DFT results

| Crystal | Space group | System | measured | Method | Remark | Result |
|---|---|---|---|---|---|---|
| MgRh2Pt | P4/mmm | copper substitutional on rhodium (Cu_Rh), 1 in 16 | - | HISS | - | D(E) averaged from about 0.4 eV below to about 0.4 eV above E_F 0.454 states/eV per atom |
| HgPbSn4TeSSe4 | Cmmm | - | - | r2SCAN meta-GGA | - | average distance between Hg and its 6 nearest neighbours 3.035 Å |
| RbCl2F | P4/mmm | neutral vacancy on the chlorine sublattice (V_Cl), 32-atom cell | - | r2SCAN meta-GGA | - | net μ_spin per cell 1 Bohr magnetons |
| Bi3AsS6 | Cmc2_1 | tellurium substitutional on sulfur (Te_S) (next to 1 As and 3 Bi), 1 in 24 | - | r2SCAN meta-GGA | - | energy of substitution 0.3 eV |
| orthorhombic copper germanate | - | cobalt substitutional on germanium (Co_Ge), 1 in 6 | - | rVV10 | not the ground state; doubtful: two programs disagree under rVV10 | net μ_spin per cell 3 Bohr magnetons; maximum spin magnetic moment on a single atom 2.572 Bohr magnetons |
| Fe3Ir | Pmmn | (100) surface plane, 4.0 Å film | - | PET-OMat-S (machine-learned potential) | - | surface energy γ 2.3 J/m^2 |
| CdHg2Zn2Se5 | I-4m2 | - | - | DFT (PBEsol) | - | Hill-averaged shear modulus G_H 18.59 GPa; E_VRH 50.25 GPa; elastic constant C11 85.54 GPa; elastic constant C12 33.07 GPa; elastic constant C13 49.35 GPa; elastic constant C33 72.86 GPa |
| Pd3Cu | P63/mmc | (0001) surface, 4.4 Å film | - | HSE06 hybrid DFT | doubtful | D(E) averaged from about 0.2 eV below to about 0.2 eV above E_F 0.813 states/eV per atom |
| L12 TiAl3 | Pm-3m | (111) surface, 4.6 Å film | - | MS-PBEl | doubtful: it includes the strain energy of another functional's geometry | surface energy γ 1.3 J/m^2 |
| diplatinum silicide | P31m | tantalum substitutional on platinum (Ta_Pt) (11-fold site), 1 in 18 | - | r2SCAN meta-GGA | - | D(E) averaged from about 0.4 eV below to about 0.4 eV above E_F 0.268 states/eV per atom |
| SrCuAs | P6_3/mmc | (11-20) surface plane, 8.4 Å film | - | PET-MAD-S 1.6 (machine-learned potential) | - | surface energy γ 1.0 J/m^2 |
| Rh2CuAgAl8 | P-1 | - | - | r²SCAN+D3(BJ)-ATM | doubtful | D(E) averaged from about 0.4 eV below to about 0.4 eV above E_F 0.254 states/eV per atom |
| La2PtN2 | I4/mmm | (110) surface, 10.5 Å film | - | vdW-DF-cx | doubtful: it includes the strain energy of another functional's geometry | surface energy γ 1.0 J/m^2 |
| Ba2CaRuO6 | Fm-3m | (110) surface plane, 5.9 Å film | - | r2SCAN meta-GGA | not the ground state | surface energy γ 1.0 J/m^2 |
| In3AlAs2Sb2 | Fmm2 | neutral vacancy on the arsenic sublattice (V_As), 32-atom cell, from the pure elements | - | r²SCAN+D3(BJ) | - | formation enthalpy 2.9 eV |
| B3N2As | I-4m2 | - | - | DFT (PBEsol) | - | calculated largest gap near E_F 0.570 eV; calculated E_LUMO − E_HOMO 0.570 eV |
| Fe5Ni6Ge | - | (001) surface slab, about 10 Å thick (on the ordered crystal's own axes), with Co for the outermost Fe | - | DFT-LDA | - | work function φ 4.7 eV |
| Sc6In2O | Fm-3m | - | - | r2SCAN meta-GGA | - | lattice constant a 8.974 Å; calculated density 4.736 g/cm3; average nearest-neighbor distance ⟨d_NN⟩ 2.428 Å; minimum interatomic distance 2.215 Å |
| La2YScO6 | P2_1/c | - | - | DFT (PBEsol) | - | calculated density 6.015 g/cm3; average nearest-neighbor distance ⟨d_NN⟩ 2.172 Å; lattice constant a 5.737 Å; unit-cell parameter b 5.920 Å; cell parameter along the c axis 10.02 Å; angle between the a and c axes of the conventional cell 124.6 degrees |
| Ba2Ca3Ag2 | C2/m | (110) surface, 12.6 Å film | - | DFT (PBEsol) | - | work function φ 2.6 eV |
| MgTi4InN2 | P-6m2 | oxygen substitutional on nitrogen (O_N), 1 in 8 | - | PBEsol+DMFT | - | largest persistent d-electron local moment in the paramagnet 0.187 Bohr magnetons; maximum instantaneous local moment of a d shell 1.607 Bohr magnetons |
| Ti3SnC | Cmcm | neutral interstitial helium atom (He_i), 30-atom cell | - | r2SCAN meta-GGA | - | maximum displacement of a host atom from its unrelaxed position 0.178 Å |
| InAl4Sb5 | I-4m2 | (100) surface plane, 4.4 Å film | - | HSE06 hybrid DFT | - | calculated direct band gap 1.821 eV |
| trichromium silicide | Pm-3n | - | - | SOGGA | - | D(E) averaged from about 0.4 eV below to about 0.4 eV above E_F 0.691 states/eV per atom |
| Pt2Pd8Bi | C2/m | (100) surface plane, 6.9 Å film | - | r2SCAN meta-GGA | - | work function φ 5.2 eV |
| HfTi5C3N3 | P4mm | neutral vacancy on the nitrogen sublattice (V_N) (site 2 of 3), 48-atom cell, from the pure elements | - | MACE-MPA-0 (machine-learned potential) | - | formation enthalpy 2.9 eV |
| B2 zirconium cobalt | - | - | - | PBEsol+SOC | not the ground state | D(E) averaged from about 0.2 eV below to about 0.2 eV above E_F 1.182 states/eV per atom; maximum spin magnetic moment on a single atom 0.747 Bohr magnetons; highest atom-resolved orbital moment m_L in absolute value 0.043 Bohr magnetons |
| SrMg2I6 | C2/m | freestanding sheet, 1 layer | - | r²SCAN+D3(BJ) | - | cleavage energy E_cl 0.2 J/m^2 |
| KSO4 | P-1 | - | formation enthalpy -458.3 kcal/mol for K2S2O8 (triclinic) | vdW-DF-cx | - | formation energy -1.7 eV atom⁻¹ |
| CaAg2O4 | I4_1/a | copper substitutional on silver (Cu_Ag), 1 in 8 | - | AM05 | doubtful: it includes the strain energy of another functional's geometry | energy of substitution -1.0 eV |
| Cu2InAlTe4 | I-4 | (100) surface plane, 9.1 Å film | - | HISS+SOC | - | E_vac − E_VBM 5.4 eV |
| cesium tribromide | Pnma | - | - | HSE06 hybrid DFT | - | atomic volume 43 A^3/atom |